NbPt₄ (I4/m, #87) by vdW-DF2 => formation enthalpy -0.49 eV per atom
WMo₂ (P-1, #2) by HSE06 hybrid DFT => formation enthalpy 0.00 eV per atom